DFT results

formula, symmetry, method, surface energy σ [J/m^2]
Nb7Al9 (110), No. 123, DFT (r2SCAN), 1.89